Computed values

ωB97X-D3(BJ) predicts that gaseous Cr(C2Me2)(CO)4⁻ (doublet, anion of: (2-butyne)tetracarbonylchromium) has a net Hirshfeld charge on the Cr atom of 0.20 e, a Hirshfeld charge on the 2-butyne ligand of -0.30 e, a minimum Hirshfeld charge on a single CO ligand of -0.25 e, a highest sum of the C and O Hirshfeld charges within one carbonyl ligand of -0.20 e, a Hirshfeld spin density on Cr of 0.63 and a Hirshfeld spin population on the 2-butyne ligand of 0.1.